DFT results

Task: estimate the r2SCAN-D4//ωB97X-D3(BJ) result for the gas-phase dissociative electron attachment e⁻ + Hf(NH2)(NMe2)3 → Hf(NMe2)3⁻ + NH2 (remark: not checked against measurements).
Answer: 0 K thermochemical threshold energy 4.32 eV

Q: What does r2SCAN+rVV10 give for the 180° domain wall on (21-30) in wurtzite AgI (an IDB* with a kink every 2½ cells, whose step moves those kinks)?
A: The mean bond length dav of Ag away from the domain wall is 2.822 angstrom and the Ag mean bond length (domain wall) is 2.853 angstrom.

Q: What does PBE0-D3(BJ)//ωB97X-D3(BJ) give for the gas-phase dissociative ionization e⁻ + Mo(NtBu)Br2 → MoBr2⁺ + NtBu + 2 e⁻ (remark: not checked against measurements)?
A: The 0 K thermochemical threshold energy is 13.21 eV.

Q: What does RPBE on rev-vdW-DF2 geometries give for one Sn atom on a free-standing trigonal-prismatic (1H) NbS₂ monolayer lacking one S atom in the upper face and the S atom directly beneath it (remark: the same calculation in r2SCAN+rVV10 missed its lab check; a lower state that displaces an atom of the sheet isn't counted)?
A: The binding energy at the most stable site, relative to the free atom (positive = bound) is 3.26 eV and the ΔE_min (ref. adatom on pristine sheet) is 0.20 eV.

Task: estimate the rev-vdW-DF2 result for B₂H₆ adsorbed on the W(110)(2×1)-O surface with O in threefold hollows at 1/2 ML (non-dissociative adsorption, θ = 0.88 nm⁻²) (remark: at best metastable, as a reacted form is lower in r2SCAN+rVV10).
Answer: shortest bond from adsorbate H to surface W 2.15 angstrom

Task: estimate the RPBE-D3//r2SCAN+rVV10 result for O₃ on hydroxylated m-HfO₂(1̄11) (2.3 terminal OH, 2.3 bridging OH, 2.3 H₂O per nm²) (non-dissociative adsorption, θ = 0.76 nm⁻²) (remark: not checked against measurements).
Answer: electronic adsorption energy ΔE_ads, exothermic negative -0.40 eV

Task: estimate the optB88-vdW result for B2 AlNi [Pm3̄m].
Answer: percentage deviation of the relaxed volume from the rev-vdW-DF2 result 0.7 %

Q: What does ωB97M-V/C-PCM//B3LYP-D4 give for rupture of the Si–O bond of Si(OH)₃-OSiH₃ (a molecular model of SiO₂) by H₂PO₄⁻-assisted water attack in aqueous medium (plus 3 explicit H2O, etchant conc. 1 M, proceeding associatively) (remark: this method missed its lab check)?
A: The ΔG of the product complex vs. separated reactants (25 °C) is 25.0 kJ/mol.

Q: What does DFT (r2SCAN) give for an O atom (bonded to 1 Ga and 3 Zn; 2.80 Å from the defect) at an O vacancy holding one H (charge -1; as H on metal; the missing O was bonded to 2 Ga and 1 Zn; nearest metals Zn at 1.6 Å, Ga at 1.8 Å, Zn at 3.0 Å, Ga at 3.2 Å and Zn at 3.3 Å) in amorphous Ga-Zn oxide (Ga:Zn = 1:2) (remark: not checked against measurements; a learned potential made the glass; metals trap two of the electrons, and in HSE06 such forms are almost never as stable as charge +1; without the cell's charged background, about 0.2 eV higher per unit of positive charge; with the core hole its sign may differ)?
A: The initial-state O 1s binding energy relative to the average for oxygen in the defect-free film is 1.05 eV and the ΔEB(O 1s, initial state) with respect to the same site in the defect-free cell is 0.14 eV.

Q: What does RPBE + Boltzmann transport with electron-phonon scattering give for D022 Al₃Hf (remark: the same calculation in r2SCAN missed its lab check on Hall coefficients for a constant mean free path)?
A: The 295 K ordinary Hall coeff. (low field, B along a, − for electrons, + for holes) is 0.173 ×10⁻¹⁰ m³/C, the 295 K low-field ordinary Hall coefficient (B along c, electrons negative, holes positive) is 1.63 ×10⁻¹⁰ m³/C, the orientationally averaged weak-field ordinary Hall coefficient at 295 K is 0.660 ×10⁻¹⁰ m³/C and the phonon-limited Hall mobility at 295 K from direction-averaged transport coefficients is 6.3 cm² V⁻¹ s⁻¹.

Q: What does ωB97X-D3(BJ) give for the transition state of the gas-phase ligand exchange Pt(MeCp)(CH3)3 + AlCl3 → Pt(CH3)3Cl + Al(MeCp)Cl2 (step 1 of 2 on the singlet surface)?
A: The r(Pt–C) of the scissile bond is 2.36 angstrom, the MBO of the Pt–C bond that breaks in the reaction is 0.86, the r(Al–Cl) of the scissile bond is 2.13 angstrom, the MBO of the Al–Cl bond that breaks in the reaction is 1.00, the platinum–chlorine distance for the bond that the reaction forms is 3.29 angstrom and the Pt-Cl Mayer bond order (bond formed by the reaction) is 0.14.

Task: estimate the B3LYP-D4/C-PCM result for the first transition state in the aqueous cleavage of the Si-Si bond of SiH2(OH)-Si(OH)3 (a cluster model of silicon) by F⁻ (3 further explicit waters, etchant at 1 mol/L, associative path; at this point: Si-F forms) (remark: the vibrations don't confirm a saddle).
Answer: Si–Si distance to the leaving group 2.365 angstrom, magnitude of the unstable-mode frequency 30 cm⁻¹, length of the forming Si–F bond 3.210 angstrom and angle between the forming bond and the leaving-group bond 87 degrees

Q: What does r2SCAN+rVV10 give for an unsupported ultrathin film of rutile-phase TiO₂ (P42/mnm) consisting of 6 cation planes parallel to (100) (+2% in-plane biaxial strain, unpassivated) (remark: not checked against measurements)?
A: The CN_eff (cation layer 1 from the surface, two-face average) is 4.3, the CN_eff (cation layer 2 from the surface, two-face average) is 5.6 and the CN_eff (cation layer 3 from the surface, two-face average) is 5.7.

Q: What does B2GP-PLYP-D3(BJ)//ωB97X-D3(BJ) give for the gas-phase dissociative electron attachment e⁻ + NEtMe2 → CH2NMe2 + CH3⁻ (parent molecule: ethyldimethylamine) (remark: not checked against measurements)?
A: The 0 K thermochemical threshold energy is 3.34 eV.

Task: estimate the LAK on r2SCAN geometries result for an O atom (bonded to 4 Zn at 1.94 to 2.22 Å) in a-In-Zn-O (cation ratio In:Zn = 1:3) (sample 4, generated by quenching, no defect introduced) (remark: such values missed their lab check; a learned potential made the glass).
Answer: NQCC C_Q for ¹⁷O 2.46 MHz

Task: estimate the RPBE//PBE0-D3(BJ) result for the gas-phase reaction Al(Me-amd)(CH3)2 → Al(CH3NC(CH3)NCH2)(CH3)2 + H (Me-amd: N,N'-dimethylacetamidinate) (remark: not checked against measurements).
Answer: reaction enthalpy at 298 K 329.7 kJ/mol